1. CsI3Mg (P6_3/mmc), substitutional sulfur impurity at the iodine site (S(I)), sublattice concentration 1/18: PBEsol+SOC total spin moment per cell 0.970 Bohr magnetons, largest on-site spin moment 0.404 Bohr magnetons, maximum absolute local orbital moment 0.016 Bohr magnetons
2. As2Ba2Ca2O (I4/mmm), substitutional germanium impurity at the arsenic site (Ge(As)), sublattice concentration 1/10: r²SCAN+D3(BJ)-ATM total spin moment per cell 1 Bohr magnetons, largest on-site spin moment 0.431 Bohr magnetons
3. InN6Sc4Y (P-3m1), neutral scandium monovacancy (V(Sc)) (site 2 of 2), 36-atom host supercell: DFT (PBEsol) (remark: doubtful: the moment doesn't fit the electron count, so bands are partly filled on this k-mesh) total spin moment per cell 1.719 Bohr magnetons, largest on-site spin moment 0.234 Bohr magnetons
4. chalcopyrite AlCuSe2, substitutional nickel impurity at the copper site (Ni(Cu)), dopant: Ni, 25%: DFT-LDA total spin moment per cell 1 Bohr magnetons, largest on-site spin moment 0.722 Bohr magnetons
5. Br4MgPb (P2/m), substitutional antimony impurity at the lead site (Sb(Pb)), sublattice concentration 1/4: DFT-LDA total spin moment per cell 0.998 Bohr magnetons, largest on-site spin moment 0.253 Bohr magnetons
6. AmSb (R-3m), substitutional gallium impurity at the antimony site (Ga(Sb)), sublattice concentration 1/14: MS-PBEl total spin moment per cell 0.000 Bohr magnetons, largest on-site spin moment 6.523 Bohr magnetons
7. Al3GaIn2Sb6 (Pmm2), neutral indium monovacancy (V(In)), 48-atom host supercell: DFT (PBEsol) (remark: doubtful) total spin moment per cell 0.343 Bohr magnetons, largest on-site spin moment 0.050 Bohr magnetons
8. α-Ga4GeO8, substitutional molybdenum impurity at the gallium site (Mo(Ga)) (4-fold site), dopant: Mo, 12.5%: r2SCAN meta-GGA (remark: doubtful: the cells may differ in a second way, such as a distortion that only some of them made, so their differences needn't come from the stated change) total spin moment per cell 2.958 Bohr magnetons, largest on-site spin moment 1.761 Bohr magnetons
9. MgCdI4 (R-3m), In substituting for Cd, 1 in 4: PBEsol+D3 (remark: doubtful: the moment doesn't fit the electron count, so bands are partly filled on this k-mesh) total spin moment per cell 0.556 Bohr magnetons, largest on-site spin moment 0.182 Bohr magnetons
10. C4CoHgN4Se4 (I-4), substitutional boron impurity at the carbon site (B(C)), dopant: B, 25%: Hartree-Fock total spin moment per cell 4 Bohr magnetons, largest on-site spin moment 3.547 Bohr magnetons
11. 2H-BaNiO3 (P63/mmc), Au substituting for Ni, 1 in 6: SCAN total spin moment per cell 1 Bohr magnetons, largest on-site spin moment 0.563 Bohr magnetons
12. Li2SrAsH (Cmcm), neutral Sr vacancy, 40-atom cell: HSE06 hybrid DFT (remark: doubtful) total spin moment per cell 0.000 Bohr magnetons
13. Mg2O4Si (P-3m1), substitutional gallium impurity at the magnesium site (Ga(Mg)) (site 1 of 2), sublattice concentration 1/12: r2SCAN meta-GGA total spin moment per cell 1 Bohr magnetons, largest on-site spin moment 0.400 Bohr magnetons
14. Ge5Sn (P3m1), neutral germanium monovacancy (V(Ge)) (site 3 of 10), 48-atom host supercell: r2SCAN meta-GGA (remark: doubtful: a label or description may not fit the structure that was computed) total spin moment per cell 0.080 Bohr magnetons, largest on-site spin moment 0.103 Bohr magnetons
15. AlCoGd3S7 (P6_3), neutral sulfur monovacancy (V(S)) (site 3 of 3), 24-atom host supercell: EV93 total spin moment per cell 44 Bohr magnetons, largest on-site spin moment 6.743 Bohr magnetons
16. C6Mn2N6Ru (P-31m), neutral antisite ruthenium on the manganese sublattice (Ru(Mn)), 30-atom host supercell: TM total spin moment per cell 5 Bohr magnetons, largest on-site spin moment 4.500 Bohr magnetons
17. Cl6HfLi2, substitutional selenium impurity at the chlorine site (Se(Cl)) in a sheet, sublattice concentration 1/24: r2SCAN meta-GGA total spin moment per cell 1 Bohr magnetons, largest on-site spin moment 0.620 Bohr magnetons
18. low quartz (O2Si), substitutional sodium impurity at the silicon site (Na(Si)), dopant: Na, 11.1%: r2SCAN meta-GGA (remark: doubtful: the cells may differ in a second way, such as a distortion that only some of them made, so their differences needn't come from the stated change) total spin moment per cell 1 Bohr magnetons, largest on-site spin moment 0.404 Bohr magnetons
19. TlGeVCl6 (P312), neutral Li interstitial, 27-atom cell: r2SCAN meta-GGA total spin moment per cell 7 Bohr magnetons, largest on-site spin moment 2.150 Bohr magnetons
20. AsH4NaO5 (P2_1/m), substitutional nitrogen impurity at the oxygen site (N(O)) (next to 1 As and 3 H), dopant: N, 10%: DFT-LDA total spin moment per cell 1 Bohr magnetons, largest on-site spin moment 0.273 Bohr magnetons
21. CsFeO8S2 (P-3), substitutional nitrogen impurity at the oxygen site (N(O)) (2-fold site), dopant: N, 12.5%: DFT-LDA (remark: not the ground state) total spin moment per cell 4 Bohr magnetons, largest on-site spin moment 3.377 Bohr magnetons
22. NbVO5 (Pnma), Mn substituting for V, 1 in 4: PBEsol+U total spin moment per cell 2 Bohr magnetons, largest on-site spin moment 1.759 Bohr magnetons
23. Te5Zr (Cmcm), substitutional cobalt impurity at the zirconium site (Co(Zr)), sublattice concentration 1/6: r²SCAN+rVV10 (remark: doubtful: the moment doesn't fit the electron count, so bands are partly filled on this k-mesh) total spin moment per cell 3.5 Bohr magnetons, largest on-site spin moment 2.233 Bohr magnetons
24. L10 NiPt, substitutional cadmium impurity at the platinum site (Cd(Pt)), dopant: Cd, 6.25%: vdW-DF-cx+SOC (remark: doubtful) total spin moment per cell 11.16 Bohr magnetons, largest on-site spin moment 0.493 Bohr magnetons